* amorphous InGaZnO4 of low density (5.24 g/cm³), H atom (neighbours Ga at 1.53 Å (which has 3 O); nearest O at 2.36 and 2.53 Å) at an O vacancy holding one H (charge -1; as H on metal; the missing O was bonded to 2 In and 1 Ga; nearest metals In at 1.6 Å, In at 2.0 Å, In at 2.9 Å, In at 3.5 Å and Ga at 3.5 Å): DFT-r2SCAN (remark: such values missed their lab check, which had only other elements; a learned potential made the glass; metals trap two of the electrons, and in HSE06 such forms are almost never as stable as charge +1) ²H QCC (C_Q) 0.086 MHz, quadrupolar asymmetry 0.09